| formula | symmetry | system | method | remark | result |
|---|---|---|---|---|---|
| L12 TiPd3 | - | (111)-plane biaxial strain: +2.4% | TPSS | doubtful: the average over energy may be far from the value at the Fermi level itself, and can even change the other way | near-Fermi-level density of states (DOS, window half-width ≈ 0.2 eV) 0.624 states/eV per atom; average Fermi velocity 2.006 10⁵ m/s |
| PbZnTe2 | R-3m | - | AM05 | - | near-Fermi-level density of states (DOS, window half-width ≈ 0.2 eV) 0.197 states/eV per atom; average Fermi velocity 5.464 10⁵ m/s |
| Ti3SbO2 | P-3m1 | pressure: 3 GPa | DFT-HSE06 | - | near-Fermi-level density of states (DOS, window half-width ≈ 0.2 eV) 0.536 states/eV per atom |
| Mg3Pd4Ga2 | P-3m1 | +2.4% equibiaxial strain in (0001), other strain components zero | r2SCAN+SOC | doubtful | near-Fermi-level density of states (DOS, window half-width ≈ 0.2 eV) 0.351 states/eV per atom; strain energy per atom 14.71 meV per atom |
| FeIr2Co | Pmmn | (001)-plane biaxial strain: -1% | DFT-PBEsol | - | near-Fermi-level density of states (DOS, window half-width ≈ 0.2 eV) 1.276 states/eV per atom; DOS spin polarization near EF 25.54 %; largest local spin magnetic moment μ_spin 1.803 μB; strain energy per atom 4.775 meV per atom; direction-averaged in-plane stress σip (positive for tension) -5.997 GPa |
| Ag4TeO5 | I4 | - | DFT-r2SCAN | - | near-Fermi-level density of states (DOS, window half-width ≈ 0.2 eV) 0.339 states/eV per atom |
| Ge3Sn | Fm-3m | - | LAK | - | near-Fermi-level density of states (DOS, window half-width ≈ 0.2 eV) 0.586 states/eV per atom |
| YGa3 | Pm-3m | same cell size and shape as YPt3 | DFT-PBEsol | - | near-Fermi-level density of states (DOS, window half-width ≈ 0.2 eV) 0.361 states/eV per atom; average Fermi velocity 8.086 10⁵ m/s |
| Sn3S4Te2 | P3m1 | - | r2SCAN+D3(BJ) | - | near-Fermi-level density of states (DOS, window half-width ≈ 0.2 eV) 0.227 states/eV per atom |
| Ba2IrCuO6 | Fm-3m | - | BLYP | - | near-Fermi-level density of states (DOS, window half-width ≈ 0.2 eV) 1.241 states/eV per atom |
| Y2Pt5P2 | P4/mmm | - | DFT-HSE06 | doubtful | near-Fermi-level density of states (DOS, window half-width ≈ 0.2 eV) 0.201 states/eV per atom |
| Nb5Se4 | I4/m | - | DFT (LDA) | - | near-Fermi-level density of states (DOS, window half-width ≈ 0.2 eV) 0.573 states/eV per atom |
| Ir7Hg | Fm-3m | - | MVS | - | near-Fermi-level density of states (DOS, window half-width ≈ 0.2 eV) 0.830 states/eV per atom |
| Mo3Ru3Ga2 | R3m | +3% equibiaxial strain in (0001), other strain components zero | DFT-r2SCAN | - | near-Fermi-level density of states (DOS, window half-width ≈ 0.2 eV) 0.335 states/eV per atom; strain energy per atom 43.41 meV per atom; direction-averaged in-plane stress σip (positive for tension) 14.84 GPa |
| AgCu3Zn4 | P4/mmm | - | DFT-PBEsol | - | near-Fermi-level density of states (DOS, window half-width ≈ 0.2 eV) 0.247 states/eV per atom |
| ScNbRuIn | P4mm | under uniaxial strain of +1.6% in the [100] direction, other dimensions fixed | DFT-PBEsol | - | near-Fermi-level density of states (DOS, window half-width ≈ 0.2 eV) 0.804 states/eV per atom; average Fermi velocity 2.384 10⁵ m/s; strain energy per atom 3.320 meV per atom; uniaxial stress σ (positive in tension) 3.843 GPa |
| Mo4Ag | I4/m | - | DFT-r2SCAN | - | near-Fermi-level density of states (DOS, window half-width ≈ 0.2 eV) 0.903 states/eV per atom; G_Hill 62.69 GPa; polycrystalline Young's modulus (Hill) 172.0 GPa; second-order elastic constant C11 306.6 GPa; second-order elastic constant C12 167.9 GPa; second-order elastic constant C13 182.2 GPa |
| 6R-tantalum disulfide | R3m | - | DFT (LDA) | - | near-Fermi-level density of states (DOS, window half-width ≈ 0.2 eV) 0.573 states/eV per atom |
| rock-salt NbC | Fm-3m | - | DFT-r2SCAN | - | near-Fermi-level density of states (DOS, window half-width ≈ 0.2 eV) 0.352 states/eV per atom; average Fermi velocity 8.441 10⁵ m/s |
| NbIr2 | C2/m | - | BEEF-vdW | - | near-Fermi-level density of states (DOS, window half-width ≈ 0.2 eV) 0.941 states/eV per atom |
| TmMg3 | Pm-3m | same cell size and shape as TmIn3 | DFT (LDA) | - | near-Fermi-level density of states (DOS, window half-width ≈ 0.2 eV) 4.836 states/eV per atom; average Fermi velocity 0.830 10⁵ m/s; DOS spin polarization near EF -84.05 %; largest local spin magnetic moment μ_spin 1.259 μB |
| V3Cr4Si | Pmmm | - | DFT (LDA) | - | near-Fermi-level density of states (DOS, window half-width ≈ 0.2 eV) 1.011 states/eV per atom |
| Cu3CS4 | I-42m | uniaxial strain ε = -1% along [001] | r2SCAN+D3(BJ)-ATM | doubtful: the average over energy may be far from the value at the Fermi level itself, and can even change the other way | near-Fermi-level density of states (DOS, window half-width ≈ 0.2 eV) 0.620 states/eV per atom |
| ScTaMoIr | F-43m | same cell size and shape as TiTaMoIr | DFT-PBEsol | - | near-Fermi-level density of states (DOS, window half-width ≈ 0.2 eV) 0.886 states/eV per atom; average Fermi velocity 3.479 10⁵ m/s; G_Hill 110.2 GPa; polycrystalline Young's modulus (Hill) 289.8 GPa; second-order elastic constant C11 429.0 GPa; second-order elastic constant C12 175.8 GPa |